According to PBEsol ΔSCF on r²SCAN+rVV10 geometries, a C atom (in C12H33N4Zr; bonded to 2 H, N and C; C-N 1.48 Å, C-C 1.51 Å) of reacted Zr(NEtMe)4 (turned into C12H33N4Zr (with H from the slab, on O)) on hydroxylated α-quartz SiO2(0001) (9.7 geminal OH/nm²) (coverage 0.70 × 10¹⁴ cm⁻²) (remark: its lab check passed, but had no case like this; other products may be lower) has a core-level C 1s binding energy (from the vacuum level of the adsorbate-free surface, calibrated to one measured line) of 291.50 eV.